First-principles data

When tetragonal TiPtSiP (P4/nmm, #129) is calculated with PBEsol, the density is 8.610 g/cm³, the mean distance to the nearest neighbour is 2.574 Å, the lattice constant a is 3.649 Å, the lattice constant c is 8.747 Å and the mean distance from the Ti site to its 12 nearest neighbours is 2.790 Å. We ran GFN1-xTB (tight binding) on rhombohedral In₇P₄As₃ (R3m, #160) and found that its bulk modulus is 61 GPa. We ran PBE+D3(BJ) on rhombohedral BiSb₃Se₂Te₄ (R3m, #160) ((0001) biaxial strain, ε = +3%) and found that its lattice constant a is 4.344 Å, its lattice constant c is 56.71 Å, its density is 6.678 g/cm³, its mean distance to the nearest neighbour is 3.013 Å, its shortest distance from Bi to its first shell of neighbours is 3.058 Å and its longest distance from Bi to its first shell of neighbours is 3.110 Å. When rock-salt GeSe ((001) biaxial strain, ε = +1.5%) is calculated with MACE-MPA-0 (machine-learned potential), the energy relative to the unstrained cell is 5.210 meV/atom and the mean in-plane stress, positive in tension is 2.362 GPa. When trigonal ordered Mg₀.₅Zn₀.₅O (P3m1, #156) (33% unlike-species pairs, P3m1 ordering) is calculated with SevenNet-l3i5+D3(BJ) (machine-learned potential), the formation energy is -2.1 eV per atom. When PbBi2Te4 (I-4m2) is calculated with PBE, the lowest optical phonon at the zone centre (negative if imaginary) is -72.29 cm⁻¹. We ran PBE+D3(BJ) on LuNbP2I2 (Pm) (+4.5% biaxial strain in the (100) plane) and found that its volume is 28 Å³ per atom. We ran PBE on MgMnSn2H6 (Amm2) and found that its formation energy is 0.3 eV per atom. When cubic K₂AgAsI₆ (Fm3̄m, #225) (2 GPa) is calculated with PBEsol (remark: doubtful: the gap is so narrow that the bands may be crossed or inverted), the computed smallest direct gap is 1.024 eV. We ran PBE0@PBE on beta-GaN and found that its computed smallest direct gap is 3.677 eV. Experiment gives GaN (F-43m) a band gap of 3.27 eV (zinc-blende, approximate value). We ran PBEsol on tetragonal TiBrCl (P4/nmm, #129) and found that its largest spin moment on one atom is 1.622 μB. When trigonal Ge₂As₂Te₅ (P3̄m1, #164) (+4.5% (0001) biaxial strain, out-of-plane dimension fixed) is calculated with HSE06@PBE, the computed smallest direct gap is 0.714 eV.